{"compound": "reaction Ru(C6H6)(chd)(g) + 1/2 O2(g) → Ru(s) + 2 C6H6(g) + H2O(g)", "system": "chd: 1,3-cyclohexadiene", "method": "ωB97M-V with measured sublimation enthalpies", "remark": "this method missed its lab check", "change in enthalpy on reaction, ΔH, at 298 K [eV]": -3.92}
{"compound": "reaction Mo(acac)3(g) + 9 HCOOH(g) → Mo(s) + 24 CO(g) + 39/2 H2(g)", "system": "acac: acetylacetonate", "method": "ωB97M-V with measured sublimation enthalpies", "remark": "this method missed its lab check", "change in enthalpy on reaction, ΔH, at 298 K [eV]": 21.42}